Computed values

At the r²SCAN with semicore states level, an In atom (bonded to 6 O at 2.10 to 2.48 Å) in amorphous InGaO_x (In/Ga = 1/1) (defect-free, quenched sample 3) (remark: such values missed their lab check, which had only other elements; a learned potential made the glass; the sign means little, as η is near 1) shows a quadrupole coupling C_Q of ¹¹⁵In of -184 MHz.